Simulation summary

Compound	Symmetry	Method	Result
PtAu5	Cmmm	r2SCAN	stiffness matrix element C11 192 GPa; stiffness matrix element C12 157 GPa; stiffness matrix element C13 153 GPa; stiffness matrix element C22 190 GPa; stiffness matrix element C23 167 GPa; stiffness matrix element C33 194 GPa
ZnNiTe	R3m	r2SCAN+rVV10	stiffness matrix element C11 131 GPa; stiffness matrix element C12 64.7 GPa; stiffness matrix element C13 11.1 GPa; stiffness matrix element C33 51.6 GPa; stiffness matrix element C44 9.1 GPa; stiffness matrix element C14 2.0 GPa
ZnFeRhO4	Imma	r2SCAN+U	stiffness matrix element C11 291 GPa; stiffness matrix element C12 132 GPa; stiffness matrix element C13 145 GPa; stiffness matrix element C22 315 GPa; stiffness matrix element C23 166 GPa; stiffness matrix element C33 248 GPa
NbMo2Cr	F-43m	r2SCAN	stiffness matrix element C11 408 GPa; stiffness matrix element C12 123 GPa; stiffness matrix element C44 66.9 GPa
Cd2Sn2Sb3As	C2	r2SCAN+rVV10	stiffness matrix element C11 75.0 GPa; stiffness matrix element C12 38.4 GPa; stiffness matrix element C13 28.7 GPa; stiffness matrix element C22 66.5 GPa; stiffness matrix element C23 38.8 GPa; stiffness matrix element C33 75.0 GPa
HfZrZn2Al	Amm2	r2SCAN	stiffness matrix element C11 168 GPa; stiffness matrix element C12 90.6 GPa; stiffness matrix element C13 76.3 GPa; stiffness matrix element C22 211 GPa; stiffness matrix element C23 65.5 GPa; stiffness matrix element C33 218 GPa
KHg	P-1	r2SCAN	stiffness matrix element C24 2.7 GPa; stiffness matrix element C25 0.3 GPa; stiffness matrix element C26 -2.6 GPa; stiffness matrix element C34 0.7 GPa; stiffness matrix element C35 -0.8 GPa; stiffness matrix element C36 0.3 GPa
MnTi2O5	C2/c	r2SCAN+U	stiffness matrix element C46 10.8 GPa
Ba3Hg10In	Immm	r2SCAN	stiffness matrix element C44 12.8 GPa; stiffness matrix element C55 4.1 GPa; stiffness matrix element C66 12.8 GPa
Li5TaO5	C2/m	r2SCAN	stiffness matrix element C46 10.1 GPa
CsThS2F	P2_1/m	r2SCAN+rVV10	stiffness matrix element C44 17.3 GPa; stiffness matrix element C55 4.1 GPa; stiffness matrix element C66 14.2 GPa; stiffness matrix element C15 2.8 GPa; stiffness matrix element C25 0.0 GPa; stiffness matrix element C35 -3.3 GPa
NiPd2Se6	C2/m	r2SCAN+rVV10	stiffness matrix element C46 -6.9 GPa